DFT results

Crystal	Case	Theory	Remark	Energy of interstitial O above the most favourable O configuration there [eV]
O diffusion along the coincident-site Mo(110)/Si3N4(0001) heterointerface (β-Si3N4)	15:2 coincidence cell, rotation angle 19.5°, Si3N4 strained by 3.6% and 1.5%	DFT (r2SCAN)	this method missed its lab check; an idealized interface; metastable, as the host can rebuild around the defect; some host atoms leave their sites in the lowest form	0.00
O diffusion along the coincidence interface of Ru(0001) with O-terminated α-quartz SiO2(0001)	13:4 coincidence cell, rotation angle 13.9°, SiO2 strained by -0.9% and -0.9%	DFT (PBEsol)	the same calculation in r2SCAN missed its lab check; an idealized interface; some host atoms leave their sites in the lowest form	0.00
O diffusion along the coincidence interface of Ru(0001) with Al-terminated α-Al2O3(0001)	3:1 coincidence cell, rotation angle 30°, Al2O3 strained by -1.6% and -1.6%	DFT (PBEsol)	the same calculation in r2SCAN missed its lab check; an idealized interface; some host atoms leave their sites in the lowest form; the cell's two interfaces act on each other across the thin layer	0.00
O diffusion along the coincidence interface of Rh(111) with O-terminated α-quartz SiO2(0001)	13:4 coincidence cell, rotation angle 13.9°, SiO2 strained by -1.5% and -1.5%	DFT (PBEsol)	the same calculation in r2SCAN missed its lab check; an idealized interface; some host atoms leave their sites in the lowest form	0.00